First-principles data

We ran PET-OMat-S (machine-learned potential) on Sn2Cu4La (I4/mcm, tetragonal) (fixed SrCu4Sn2 cell) and found that its elastic tensor component C44 is 30.44 GPa, its ν_VRH is 0.308, its longitudinal wave speed c_L in a polycrystal is 4.007 km s⁻¹, its transverse acoustic velocity v_T in polycrystalline form is 2.111 km s⁻¹ and its Debye temperature derived from elastic moduli is 263.9 K.
When C4H12F2CuN20 (P4nc, tetragonal) is calculated with HSE06+D3(BJ), the elastic tensor component C44 is 14.31 GPa, the maximum local spin moment is 0.775 μ_B and the ν_VRH is 0.242.
When SnHf4C2As (P-6m2, hexagonal) is calculated with MACE-MPA-0 (machine-learned potential), the elastic tensor component C44 is 112.9 GPa, the ν_VRH is 0.256, the longitudinal wave speed c_L in a polycrystal is 4.963 km s⁻¹, the transverse acoustic velocity v_T in polycrystalline form is 2.843 km s⁻¹ and the Debye temperature derived from elastic moduli is 368.3 K.
We ran PET-OMat-S (machine-learned potential) on ZnCo2W (P4/mmm, tetragonal) and found that its elastic tensor component C44 is 134.2 GPa, its ν_VRH is 0.295, its longitudinal wave speed c_L in a polycrystal is 5.197 km s⁻¹, its transverse acoustic velocity v_T in polycrystalline form is 2.803 km s⁻¹ and its Debye temperature derived from elastic moduli is 401.4 K.
We ran PET-OMAD-S (machine-learned potential) on CaIn2CdCl6 (R3) and found that its elastic tensor component C44 is 9.85 GPa, its ν_VRH is 0.369, its longitudinal wave speed c_L in a polycrystal is 3.189 km s⁻¹, its transverse acoustic velocity v_T in polycrystalline form is 1.451 km s⁻¹ and its Debye temperature derived from elastic moduli is 160.7 K.
When Al2InScO6 (P-3m1, trigonal) is calculated with SevenNet-l3i5+D3(BJ) (machine-learned potential), the elastic tensor component C44 is 121.7 GPa, the ν_VRH is 0.295, the longitudinal wave speed c_L in a polycrystal is 8.147 km s⁻¹, the transverse acoustic velocity v_T in polycrystalline form is 4.389 km s⁻¹ and the Debye temperature derived from elastic moduli is 661.6 K.
We ran r²SCAN+rVV10 on MoHfS2Te2 (P-6m2, hexagonal) and found that its elastic tensor component C44 is 9.92 GPa and its ν_VRH is 0.260.
When SnGa4Ca5 (P4/mmm, tetragonal) is calculated with MACE-MPA-0 (machine-learned potential), the elastic tensor component C44 is 34.82 GPa, the ν_VRH is 0.194, the longitudinal wave speed c_L in a polycrystal is 4.288 km s⁻¹, the transverse acoustic velocity v_T in polycrystalline form is 2.643 km s⁻¹ and the Debye temperature derived from elastic moduli is 295.2 K.
We ran r2SCAN on Mo3Al (Fm-3m) and found that its elastic tensor component C44 is 111.6 GPa, its ν_VRH is 0.363, its longitudinal wave speed c_L in a polycrystal is 6.123 km s⁻¹, its transverse acoustic velocity v_T in polycrystalline form is 2.836 km s⁻¹ and its Debye temperature derived from elastic moduli is 382.7 K.
We ran PET-OMat-S (machine-learned potential) on Bi3FeRh4La2 (P-4m2, tetragonal) (remark: not the ground state) and found that its elastic tensor component C44 is 28.19 GPa, its ν_VRH is 0.383, its longitudinal wave speed c_L in a polycrystal is 3.665 km s⁻¹, its transverse acoustic velocity v_T in polycrystalline form is 1.597 km s⁻¹ and its Debye temperature derived from elastic moduli is 190.6 K.
When Pb4Ti7 (R-3m, rhombohedral) is calculated with MACE-MPA-0 (machine-learned potential), the elastic tensor component C44 is 20.25 GPa, the ν_VRH is 0.379, the longitudinal wave speed c_L in a polycrystal is 3.632 km s⁻¹, the transverse acoustic velocity v_T in polycrystalline form is 1.603 km s⁻¹ and the Debye temperature derived from elastic moduli is 198.7 K.
When Hf3TiC2Te2 (P-3m1) is calculated with SevenNet-l3i5 (machine-learned potential), the elastic tensor component C44 is 38.40 GPa, the ν_VRH is 0.360, the longitudinal wave speed c_L in a polycrystal is 4.499 km s⁻¹, the transverse acoustic velocity v_T in polycrystalline form is 2.107 km s⁻¹ and the Debye temperature derived from elastic moduli is 273.0 K.
We ran SevenNet-0 (machine-learned potential) on RbNaRhF6 (P312) and found that its elastic tensor component C44 is 8.82 GPa, its ν_VRH is 0.323, its longitudinal wave speed c_L in a polycrystal is 3.099 km s⁻¹, its transverse acoustic velocity v_T in polycrystalline form is 1.583 km s⁻¹ and its Debye temperature derived from elastic moduli is 197.9 K.
When AlIn4P3Sb2 (I-4m2, tetragonal) is calculated with MACE-MPA-0 (machine-learned potential), the elastic tensor component C44 is 33.45 GPa, the ν_VRH is 0.313, the Vickers hardness (empirical model) is 3.766 GPa, the longitudinal wave speed c_L in a polycrystal is 4.406 km s⁻¹, the transverse acoustic velocity v_T in polycrystalline form is 2.299 km s⁻¹ and the Debye temperature derived from elastic moduli is 249.4 K.
When Sn5STe4 (R3m, rhombohedral) is calculated with SevenNet-l3i5 (machine-learned potential), the elastic tensor component C44 is 7.26 GPa, the ν_VRH is 0.368, the longitudinal wave speed c_L in a polycrystal is 2.801 km s⁻¹, the transverse acoustic velocity v_T in polycrystalline form is 1.282 km s⁻¹ and the Debye temperature derived from elastic moduli is 136.3 K.
We ran PBEsol on K3SF (Pm-3m) and found that its elastic tensor component C44 is 10.83 GPa, its ν_VRH is 0.253, its longitudinal wave speed c_L in a polycrystal is 4.620 km s⁻¹, its transverse acoustic velocity v_T in polycrystalline form is 2.655 km s⁻¹ and its Debye temperature derived from elastic moduli is 300.4 K.
We ran HSE06 on MnAl2PbO6 (R3) (remark: not the ground state) and found that its elastic tensor component C44 is 61.87 GPa, its maximum local spin moment is 2.799 μ_B, its ν_VRH is 0.294, its longitudinal wave speed c_L in a polycrystal is 6.606 km s⁻¹, its transverse acoustic velocity v_T in polycrystalline form is 3.569 km s⁻¹ and its Debye temperature derived from elastic moduli is 545.4 K.
When LiPd8 (I4/mmm, tetragonal) is calculated with MACE-MPA-0 (machine-learned potential), the elastic tensor component C44 is 70.38 GPa, the ν_VRH is 0.341, the longitudinal wave speed c_L in a polycrystal is 4.136 km s⁻¹, the transverse acoustic velocity v_T in polycrystalline form is 2.032 km s⁻¹ and the Debye temperature derived from elastic moduli is 273.9 K.
When AlNaSiO4 (nepheline, P63) is measured, the Poisson's ratio is 0.24 (natural mineral, Vishnevya Mts). We ran SevenNet-0+D3(BJ) (machine-learned potential) on AlNaSiO4 (I-4, tetragonal) and found that its elastic tensor component C44 is 36.31 GPa, its ν_VRH is 0.267, its longitudinal wave speed c_L in a polycrystal is 6.342 km s⁻¹, its transverse acoustic velocity v_T in polycrystalline form is 3.576 km s⁻¹ and its Debye temperature derived from elastic moduli is 499.1 K.
We ran PET-OMAD-S (machine-learned potential) on CuCdHgGaTe4 (I-4) and found that its elastic tensor component C44 is 24.22 GPa, its ν_VRH is 0.339, its longitudinal wave speed c_L in a polycrystal is 3.254 km s⁻¹, its transverse acoustic velocity v_T in polycrystalline form is 1.607 km s⁻¹ and its Debye temperature derived from elastic moduli is 171.9 K.
When Ga2CS (I-42d, tetragonal) is calculated with SevenNet-l3i5 (machine-learned potential), the elastic tensor component C44 is 65.56 GPa, the ν_VRH is 0.293, the longitudinal wave speed c_L in a polycrystal is 5.636 km s⁻¹, the transverse acoustic velocity v_T in polycrystalline form is 3.051 km s⁻¹ and the Debye temperature derived from elastic moduli is 400.8 K.
When ZnHgMg2Te4 (R3m, rhombohedral) is calculated with PET-OMat-S (machine-learned potential), the elastic tensor component C44 is 11.47 GPa, the ν_VRH is 0.331, the longitudinal wave speed c_L in a polycrystal is 3.248 km s⁻¹, the transverse acoustic velocity v_T in polycrystalline form is 1.634 km s⁻¹ and the Debye temperature derived from elastic moduli is 168.7 K.
When AlPdLi2 (F-43m, cubic) is calculated with AM05, the elastic tensor component C44 is 54.13 GPa, the ν_VRH is 0.303, the longitudinal wave speed c_L in a polycrystal is 5.160 km s⁻¹, the transverse acoustic velocity v_T in polycrystalline form is 2.744 km s⁻¹ and the Debye temperature derived from elastic moduli is 380.8 K.
When Al2Co (Fm-3m, cubic) is calculated with LDA, the elastic tensor component C44 is 50.84 GPa, the ν_VRH is 0.317, the longitudinal wave speed c_L in a polycrystal is 6.875 km s⁻¹, the transverse acoustic velocity v_T in polycrystalline form is 3.561 km s⁻¹ and the Debye temperature derived from elastic moduli is 488.8 K.